DFT results

When the reaction AlMe* → Al* + Me* (further dissociation; following AlMe3 → AlMe2* + Me* and then AlMe2* → AlMe* + Me*; the grafted Al is bonded to three Cu of the surface) on clean Cu(111) (periodic surface cell, 0.88 nm²) is calculated with r²SCAN+rVV10, the TS bond length of the Al–C bond that is cleaved is 2.77 Å and the lower bound on the TS imaginary frequency is 148 cm^-1.